Computed values

Within rSCAN, KCdP [P-6m2, no. 187] is found to have a computed min. direct gap of 0.640 eV.

Within HSE06, Ga5Sc3N8 [P3m1, no. 156] is found to have a computed min. direct gap of 3.397 eV.

Within PBEsol+D3(BJ), BaGa2Te4 [P4/nbm, no. 125] is found to have a computed min. direct gap of 0.626 eV.

In4AlPAs4 [R3m, no. 160] (-1% uniaxial strain along [11-20]) was studied in AK13, where its computed min. direct gap equals 1.128 eV.

Fr2NbSeCl5 [I4mm, no. 107] (-3% uniaxial strain along [001]) was studied in PBEsol, where its computed min. direct gap equals 1.657 eV.

Within r2SCAN0, Ga3BAs4 [R3m] is found to have a computed min. direct gap of 1.565 eV.

Within HSEsol, Cd4SSeTe2 [Cm, no. 8] is found to have a computed min. direct gap of 0.899 eV, a harmonic mean of the directional hole effective masses of 0.234 m₀, a G_Hill of 16.36 GPa, a VRH Young's modulus of 44.28 GPa, a VRH Poisson's ratio of 0.353 and an isotropic aggregate VP of 3.569 km s⁻¹.

Within HSE06, Sr2Mn2OTe2F2 [I4/mmm, no. 139] is found to have a computed min. direct gap of 2.748 eV and a largest atomic spin magnetic moment of 4.266 μB.

ε-Bi2O3 [Pccn, no. 56] (+3% biaxial strain in the (100) plane) was studied in LDA, where its computed min. direct gap equals 2.075 eV. Experimentally, unstrained Bi2O3 (β, tetragonal, P-421c) has a band gap of 2.58 eV.

Within HSE06, B2AsSb [P-4m2, no. 115] is found to have a computed min. direct gap of 1.503 eV.

Ruddlesden-Popper Ba2SnO4 was studied in TM, where its computed min. direct gap equals 3.215 eV.

Within HSE06, Ag2MgGeS2Se2 [Fmm2, no. 42] is found to have a computed min. direct gap of 1.474 eV.